First-principles data

1. gas-phase ion-pair formation e⁻ + InH(NEtMe) → InH⁻ + NEtMe⁺ (rearranged) + e⁻: B2GP-PLYP-D3(BJ)//ωB97X-D3(BJ) (remark: not checked against measurements) reaction threshold energy from thermochemistry at 0 K 6.05 eV
2. the gas-phase ion-pair formation e⁻ + BH3(NMe3) → BH2(NMe3)⁺ + H⁻ + e⁻: ωB97M-V//ωB97X-D3(BJ) (remark: not checked against measurements) reaction threshold energy from thermochemistry at 0 K 8.68 eV
3. gas-phase dissociative ionization e⁻ + Ti(NH2)(NMe2)2 → Ti(NMe2)2⁺ + NH2 + 2 e⁻: ωB97M-V//ωB97X-D3(BJ) (remark: not checked against measurements) reaction threshold energy from thermochemistry at 0 K 9.83 eV
4. formation of the HfCl3⁺/OH⁻ ion pair in electron collisions with free HfCl3(OH) molecules: CCSD(T)//ωB97X-D3(BJ) (remark: not checked against measurements) reaction threshold energy from thermochemistry at 0 K 11.82 eV